compound  space group  case  experimental value  method  remark  average electron effective mass [m_0]
NaLiGeTeO6  R3  +2% biaxial strain in the (0001) plane  -  DFT-r2SCAN  -  0.48
Cd$_{3}$SbCl$_{3}$  Pm  -  -  DFT-PBEsol  -  0.18
TaInO$_{4}$  Cmcm  biaxially strained by -1.6% in the (001) plane  -  AM05  -  0.60
Sr$_{3}$Al$_{3}$Ge$_{2}$TaO$_{14}$  P321  same cell size and shape as Sr$_{3}$Ga$_{3}$Ge$_{2}$TaO$_{14}$  -  DFT-r2SCAN  -  0.47
MgSnPbTe$_{3}$  C2/m  C2 ordering, 57% unlike pairs  -  AK13  -  0.31
TiHf$_{2}$S$_{4}$Se$_{2}$  P3m1  -  -  AK13  -  0.68
K2PdS2  Cmc21  -  -  OFR2  -  0.80
SiO$_{2}$  P2$_{1}$/c  -  SiO2 (amorphous): electron mass = 0.5 m_e (film, tunnelling effective mass, thermally grown thin oxide, Fowler-Nordheim tunnelling)  DFT-PBEsol  -  0.57
ZrMgTe$_{2}$  P6$_{3}$/mmc  2 GPa  -  DFT (LDA)  doubtful: the gap is so narrow that the bands may be inverted  0.56
B$_{2}$CS  I$\bar{4}$2d  -  -  DFT-HSE06  -  0.35
In$_{2}$CaGeCl$_{6}$  R3  -  -  DFT (LDA)  doubtful  0.85
Na2Nb2Se3Te  P3m1  -  -  DFT-r2SCAN  -  0.58